Simulation summary

formula	space group	method	remark	hole mass (harmonic mean over directions) [m_e]
HfSiC2	R3m, No. 160	DFT (PBEsol)	doubtful	1.116
SnGeSSe	R3m	DFT (PBEsol)	doubtful: the gap is so narrow that the bands may be inverted	0.259